Simulation summary

r2SCAN+rVV10 gives Ag2TeBr6 (R-3) a conduction-band effective mass of 2.25 m₀.

r2SCAN predicts that thortveitite-type In$_{2}$Ge$_{2}$O$_{7}$ (C2/m) has a conduction-band effective mass of 0.27 m₀.

r2SCAN predicts that MgAs$_{2}$O$_{4}$ (P2$_{1}$/c) has a conduction-band effective mass of 1.21 m₀.

r2SCAN+rVV10 predicts that ilmenite SnTiO$_{3}$ has a conduction-band effective mass of 1.87 m₀.

r2SCAN+D4 predicts that ZrSeS (P3m1) has a conduction-band effective mass of 0.69 m₀.

r2SCAN gives Ca$_{5}$Ge$_{5}$H$_{2}$Br$_{14}$ (P3m1) a conduction-band effective mass of 0.35 m₀.

r2SCAN+rVV10 gives Ta$_{2}$SrN$_{4}$ (P2/c) a conduction-band effective mass of 0.83 m₀.

r2SCAN gives ZnKAs (P6$_{3}$/mmc) a conduction-band effective mass of 0.10 m₀.

PBE predicts that WSr$_{3}$P$_{4}$ (I$\bar{4}$3m) has a conduction-band effective mass of 0.21 m₀.

r2SCAN predicts that Hf$_{3}$Se$_{2}$S$_{7}$ (P$\bar{1}$) has a conduction-band effective mass of 0.22 m₀.

r2SCAN+rVV10 predicts that Cd$_{2}$Sr$_{2}$As$_{3}$ (C2/m) has a conduction-band effective mass of 0.24 m₀.

r2SCAN predicts that cubic CdO2 (Pa-3) has a conduction-band effective mass of 2.83 m₀.

r2SCAN gives Lu3GaO6 (Cmc21) a conduction-band effective mass of 0.42 m₀.

r2SCAN predicts that AlCuSi$_{2}$As$_{4}$ (Pc) has a conduction-band effective mass of 0.32 m₀.

r2SCAN+rVV10 gives SrNaSb (Pnma) a conduction-band effective mass of 0.57 m₀.

r2SCAN+rVV10 predicts that CaKI$_{3}$ (Cmcm) has a conduction-band effective mass of 0.68 m₀.